Computed values

ωB97M(2)//PBE0-D3(BJ) gives the gas-phase reaction [V(NMe2)4]2 → 2 V(NMe2)4 (remark: not checked against measurements; a ground state's spin is unsure; the dimer is a loose pair) a dissociation enthalpy at 298 K of 19.1 kJ/mol. ωB97M(2)//PBE0-D3(BJ) gives the gas-phase reaction [Mg(NEt2)2]2 → 2 Mg(NEt2)2 (remark: not checked against measurements) a dissociation enthalpy at 298 K of 229.2 kJ/mol. r2SCAN-D4//PBE0-D3(BJ) gives the gas-phase reaction [InF]2 → 2 InF a dissociation enthalpy at 298 K of 141.0 kJ/mol. PBE0-D3(BJ) gives the gas-phase reaction Al2(CH3CH(CH2)CH3)6 → 2 Al(CH3CH(CH2)CH3)3 (remark: not checked against measurements) a dissociation enthalpy at 298 K of 82.1 kJ/mol and a reaction entropy at 298 K and 1 bar of 226 J/(mol K). ωB97M-V//PBE0-D3(BJ) predicts that the gas-phase reaction [CoCl2]2 → 2 CoCl2 (remark: not checked against measurements; spin-contaminated; a ground state's spin is unsure) has a dissociation enthalpy at 298 K of 121.9 kJ/mol, a Gibbs energy of reaction at 298 K and 1 bar of 80 kJ/mol, a Gibbs energy of reaction at 500 K and 1 bar of 48 kJ/mol and a Gibbs energy of reaction at 700 K and 1 bar of 16 kJ/mol. CCSD(T)//PBE0-D3(BJ) gives the gas-phase reaction [AlCl2(OH)]2 → 2 AlCl2(OH) (remark: not checked against measurements) a dissociation enthalpy at 298 K of 264.8 kJ/mol. ωB97M(2)//PBE0-D3(BJ) predicts that the gas-phase reaction [AlCl2(NEtMe)]2 → 2 AlCl2(NEtMe) (remark: not checked against measurements) has a dissociation enthalpy at 298 K of 279.6 kJ/mol. PBE0-D3(BJ) gives the gas-phase reaction [SrI2]2 → 2 SrI2 (remark: not checked against measurements) a dissociation enthalpy at 298 K of 211.9 kJ/mol and a reaction entropy at 298 K and 1 bar of 180 J/(mol K). ωB97M-V//PBE0-D3(BJ) gives the gas-phase reaction [Ga(NCO)3]2 → 2 Ga(NCO)3 (remark: not checked against measurements) a dissociation enthalpy at 298 K of 151.4 kJ/mol, a Gibbs energy of reaction at 298 K and 1 bar of 99 kJ/mol, a Gibbs energy of reaction at 500 K and 1 bar of 61 kJ/mol and a Gibbs energy of reaction at 700 K and 1 bar of 24 kJ/mol. ωB97M-V//PBE0-D3(BJ) gives the gas-phase reaction [Sr(Me-amd)2]2 → 2 Sr(Me-amd)2 (Me-amd: N,N'-dimethylacetamidinato) (remark: not checked against measurements) a dissociation enthalpy at 298 K of 191.1 kJ/mol, a Gibbs energy of reaction at 298 K and 1 bar of 136 kJ/mol, a Gibbs energy of reaction at 500 K and 1 bar of 96 kJ/mol and a Gibbs energy of reaction at 700 K and 1 bar of 56 kJ/mol. ωB97M(2)//PBE0-D3(BJ) gives the gas-phase reaction Ni2Cl4 → 2 NiCl2 (remark: not checked against measurements; a ground state's spin is unsure) a dissociation enthalpy at 298 K of 130.5 kJ/mol. r2SCAN-D4//PBE0-D3(BJ) predicts that the gas-phase reaction Sc2Cp4Cl2 → 2 ScCp2Cl (remark: not checked against measurements) has a dissociation enthalpy at 298 K of 153.0 kJ/mol. ωB97M(2)//PBE0-D3(BJ) gives the gas-phase reaction [AlMe2Br]2 → 2 AlMe2Br a dissociation enthalpy at 298 K of 118.3 kJ/mol. ωB97M(2)//PBE0-D3(BJ) gives the gas-phase reaction [Mg(OEt)2]2 → 2 Mg(OEt)2 (remark: not checked against measurements) a dissociation enthalpy at 298 K of 285.1 kJ/mol. ωB97M-V//PBE0-D3(BJ) gives the gas-phase reaction Ta3F15 → 3 TaF5 (remark: not checked against measurements) a dissociation enthalpy at 298 K of 214.5 kJ/mol. r2SCAN-D4//PBE0-D3(BJ) predicts that the gas-phase reaction [AlCl2(NEt2)]2 → 2 AlCl2(NEt2) (remark: not checked against measurements) has a dissociation enthalpy at 298 K of 273.0 kJ/mol. r2SCAN-D4//PBE0-D3(BJ) gives the gas-phase reaction [ZnCl2]2 → 2 ZnCl2 (remark: not checked against measurements) a dissociation enthalpy at 298 K of 90.2 kJ/mol. r2SCAN-D4//PBE0-D3(BJ) gives the gas-phase reaction [BeH2]2 → 2 BeH2 (remark: not checked against measurements) a dissociation enthalpy at 298 K of 144.5 kJ/mol. PBE0-D3(BJ) predicts that the gas-phase reaction [NbEt5]2 → 2 NbEt5 (remark: not checked against measurements; the dimer is a loose pair) has a dissociation enthalpy at 298 K of 25.7 kJ/mol and a reaction entropy at 298 K and 1 bar of 186 J/(mol K). ωB97M-V//PBE0-D3(BJ) in PySCF predicts that the gas-phase reaction [Be(OH)2]2 → 2 Be(OH)2 (remark: not checked against measurements) has a dissociation enthalpy at 298 K of 211.5 kJ/mol. PBE0-D3(BJ) predicts that the gas-phase reaction [Y(NH2)3]2 → 2 Y(NH2)3 (remark: not checked against measurements) has a dissociation enthalpy at 298 K of 258.0 kJ/mol and a reaction entropy at 298 K and 1 bar of 206 J/(mol K). ωB97M-V//PBE0-D3(BJ) gives the gas-phase reaction [La(SMe)3]2 → 2 La(SMe)3 (remark: not checked against measurements) a dissociation enthalpy at 298 K of 277.0 kJ/mol, a Gibbs energy of reaction at 298 K and 1 bar of 220 kJ/mol, a Gibbs energy of reaction at 500 K and 1 bar of 180 kJ/mol and a Gibbs energy of reaction at 700 K and 1 bar of 142 kJ/mol. CCSD(T)//PBE0-D3(BJ) predicts that the gas-phase reaction [AlHCl2]2 → 2 AlHCl2 (remark: not checked against measurements) has a dissociation enthalpy at 298 K of 122.1 kJ/mol. ωB97M(2)//PBE0-D3(BJ) gives the gas-phase reaction Zr2Cl8 → 2 ZrCl4 (remark: not checked against measurements) a dissociation enthalpy at 298 K of 45.3 kJ/mol. PBE0-D3(BJ) predicts that the gas-phase reaction [In(NH2)]2 → 2 In(NH2) (remark: not checked against measurements) has a dissociation enthalpy at 298 K of 119.0 kJ/mol and a reaction entropy at 298 K and 1 bar of 165 J/(mol K). ωB97M(2)//PBE0-D3(BJ) gives the gas-phase reaction [RhCl(PF3)2]2 → 2 RhCl(PF3)2 (remark: not checked against measurements) a dissociation enthalpy at 298 K of 250.5 kJ/mol. ωB97M(2)//PBE0-D3(BJ) predicts that the gas-phase reaction [La(tBu)3]2 → 2 La(tBu)3 (remark: not checked against measurements) has a dissociation enthalpy at 298 K of 195.7 kJ/mol. optB88-vdW//PBE0-D3(BJ) gives the gas-phase reaction Cu4I4 → 4 CuI (remark: not checked against measurements) a dissociation enthalpy at 298 K of 683.9 kJ/mol. ωB97M-V//PBE0-D3(BJ) predicts that the gas-phase reaction [Ga(OEt)3]2 → 2 Ga(OEt)3 (remark: not checked against measurements) has a dissociation enthalpy at 298 K of 212.3 kJ/mol, a Gibbs energy of reaction at 298 K and 1 bar of 153 kJ/mol, a Gibbs energy of reaction at 500 K and 1 bar of 111 kJ/mol and a Gibbs energy of reaction at 700 K and 1 bar of 70 kJ/mol. CCSD(T)//PBE0-D3(BJ) predicts that the gas-phase reaction [Li(NEtMe)]2 → 2 Li(NEtMe) (remark: not checked against measurements) has a dissociation enthalpy at 298 K of 226.3 kJ/mol. r2SCAN-D4//PBE0-D3(BJ) gives the gas-phase reaction [SbI3]2 → 2 SbI3 (remark: not checked against measurements; the dimer is a loose pair) a dissociation enthalpy at 298 K of 25.5 kJ/mol. r2SCAN-D4//PBE0-D3(BJ) gives the gas-phase reaction [In(NEt2)3]2 → 2 In(NEt2)3 (remark: not checked against measurements) a dissociation enthalpy at 298 K of 167.4 kJ/mol.